First-principles data

With LAK ΔSCF on r²SCAN geometries, we obtain for an In atom (with a share of the trapped electrons; neighbours O at 2.09, 2.11, 2.14 and 2.45 Å; nearest metal In at 2.81 Å; 3.11 Å from the defect) at interstitial H (charge -1; as a hydroxyl; nearest metals Ga at 2.4 Å, In at 2.6 Å, Ga at 2.8 Å, In at 3.0 Å and In at 3.1 Å) in amorphous In-Ga-O with In:Ga = 2:1 (remark: not checked against measurements; a learned potential made the glass; metals trap two of the electrons, and in HSE06 such forms are almost never as stable as charge +1; without the cell's charged background, about 0.2 eV higher per unit of positive charge) a core-level In 3d binding-energy shift (relative to its element's mean in the defect-free film) of -0.35 eV.
With HSE06 on r²SCAN geometries, we obtain for an O atom (bonded to 2 Ga and 1 Zn at 1.84 to 1.94 Å) in amorphous In-Ga-Zn-O (In:Ga:Zn = 1:4:1) (defect-free, quenched sample 8) (remark: such values missed their lab check; a learned potential made the glass) a quadrupole coupling C_Q of ¹⁷O of 5.44 MHz.
With r²SCAN, we obtain for an O atom (bonded to 3 In and 1 Zn; 3.24 Å from the defect) at an O vacancy holding one H (charge +1; as H on metal; the missing O was bonded to 2 In, 1 Ga and 1 Zn; nearest metals In at 2.0 Å, In at 2.1 Å, Ga at 2.7 Å, Zn at 2.9 Å and Zn at 3.0 Å) in amorphous In-Ga-Zn-O (In:Ga:Zn = 3:2:1) (remark: not checked against measurements; a learned potential made the glass; without the cell's charged background, about 0.2 eV higher per unit of positive charge; with the core hole its sign may differ) an initial-state O 1s binding-energy shift (relative to its element's mean in the defect-free film) of -0.03 eV and an initial-state O 1s binding-energy shift (relative to the same atom without the defect) of -0.10 eV.
Calculations on Ta migration by the interstitial mechanism in NiSi2 (space group Fm-3m) with r²SCAN (remark: not checked against measurements; a lower path may be missing) yield a migration barrier (in all three dimensions) of 5.37 eV and a solution energy at the highest saddle (against bulk Ta) of 6.06 eV.
Calculations on a single P adatom on clean TaC(100) with transition-state theory on rev-vdW-DF2 with r²SCAN+rVV10's prefactor (remark: the same calculation in r2SCAN+rVV10 missed its lab check on barriers) yield a rate per path of hopping in the easiest direction (25 °C) of 0.00044 s⁻¹, a rate per path of hopping in the easiest direction (100 °C) of 0.53 s⁻¹, a rate per path of hopping in the easiest direction (250 °C) of 1700 s⁻¹ and a rate per path of hopping in the easiest direction (400 °C) of 150000 s⁻¹.
Calculations on BH<sub>3</sub> on Mo(321) with 7.2 preadsorbed Cl atoms per nm² (1.11 nm² cell) with optB88-vdW//rev-vdW-DF2 (remark: the same calculation in rev-vdW-DF2 missed its lab check on clean surfaces; the layer rearranges into a higher form than its reference, and a lower one may exist) yield an adsorption energy (negative if bound) of -2.04 eV and a change in adsorption energy from the clean surface (positive if weaker) of 0.60 eV.
With PBEsol on r²SCAN+rVV10 geometries, we obtain for a free-standing (0001) film of 6 cation layers cut from hexagonal (P-3m1) La2O3 (indexed on a 3.9 × 3.9 × 6.1 Å cell, 2×2 cell, bare, doped with 1 Al for La per 53 Å² cell, dopants in the outermost cation layer) (remark: not checked against measurements; includes a lasting rearrangement of the host) a solution energy (taking up corundum and giving off hexagonal La2O3) of 0.870 eV per Al and a change on doping in the vacuum-level step (face near the dopants minus far face) of -1.29 eV.
With r²SCAN+rVV10//rev-vdW-DF2, we obtain for the splitting of surface-bound N<sub>2</sub>H<sub>4</sub> into surface-bound NH<sub>2</sub>NH and H on the ruthenium (10-15) surface already carrying 1.8 ethylcyclopentadienyl ligands per square nanometer (1.69 nm² cell) (remark: not checked against measurements) a reaction energy (each species adsorbed separately) of -1.12 eV.